GFN1-xTB (tight binding) gives Ga6P4SbAs (Cm) a shear modulus (Hill average) of 33.83 GPa and a Young's modulus (Hill average) of 86.50 GPa. PET-OMAD-S (machine-learned potential) gives BeMg3S3Se (R3m) a shear modulus (Hill average) of 17.54 GPa, a Young's modulus (Hill average) of 47.85 GPa, an elastic constant C11 of 82.37 GPa, an elastic constant C12 of 44.43 GPa, an elastic constant C13 of 39.79 GPa and an elastic constant C33 of 118.2 GPa. PET-MAD-S 1.6 (machine-learned potential) gives ordered CsCl0.8I0.2 (P4/mmm) a shear modulus (Hill average) of 6.36 GPa, a Young's modulus (Hill average) of 16.07 GPa, an elastic constant C11 of 20.72 GPa, an elastic constant C12 of 6.48 GPa, an elastic constant C13 of 5.02 GPa and an elastic constant C33 of 27.68 GPa. SevenNet-0 (machine-learned potential) gives O6PbSr2Zr (P4mm) a shear modulus (Hill average) of 35.75 GPa, a Young's modulus (Hill average) of 96.27 GPa, an energy relative to the Amm2 structure of -4.22 meV/atom, a Poisson's ratio (Hill average) of 0.346, a longitudinal speed of sound in a polycrystal of 4.983 km/s and a transverse speed of sound in a polycrystal of 2.416 km/s. PET-MAD-S 1.6 (machine-learned potential) gives ordered Ga0.4Al0.6As (R3m) a shear modulus (Hill average) of 39.93 GPa, a Young's modulus (Hill average) of 99.90 GPa, an elastic constant C11 of 127.9 GPa, an elastic constant C12 of 40.15 GPa, an elastic constant C13 of 32.07 GPa and an elastic constant C33 of 136.9 GPa. MACE-MPA-0 (machine-learned potential) predicts that SnGe (P63mc) has a shear modulus (Hill average) of 22.96 GPa, a Young's modulus (Hill average) of 60.17 GPa, an elastic constant C11 of 81.54 GPa, an elastic constant C12 of 41.52 GPa, an elastic constant C13 of 30.34 GPa and an elastic constant C33 of 110.1 GPa. PET-OMat-S (machine-learned potential) gives Ag3Co2CuSn2 (P-4m2) a shear modulus (Hill average) of 24.46 GPa, a Young's modulus (Hill average) of 67.84 GPa, a Poisson's ratio (Hill average) of 0.387, a longitudinal speed of sound in a polycrystal of 3.724 km/s, a transverse speed of sound in a polycrystal of 1.602 km/s and an elastic Debye temperature of 213.1 K. revPBE gives wurtzite aluminium arsenide (P6_3mc) a shear modulus (Hill average) of 38.98 GPa, a Young's modulus (Hill average) of 97.17 GPa, an elastic constant C11 of 121.1 GPa, an elastic constant C12 of 41.58 GPa and an elastic constant C13 of 28.01 GPa. Measurements on AlAs (F-43m) find a shear modulus of 44 GPa and a Young's modulus of 116 GPa.